DFT results

NH3-promoted Si–N hydrolysis of the silicon nitride model cluster Si(NH2)2(OH)-NHSiH3 in water, 3 additional explicit H₂O, etchant at 1 mol L⁻¹, associative reaction path
functional: PBE0-D3(BJ)/SMD//B3LYP-D4
remark: this method missed its lab check; in ωB97M-V/SMD it lies below a neighboring minimum, so is no barrier from that side
Gibbs energy of the second transition state relative to the separated reactants (H transfer, 25 °C): 41.0 kJ/mol
Gibbs energy of the fourth transition state relative to the separated reactants (H transfer, 25 °C): 28.0 kJ/mol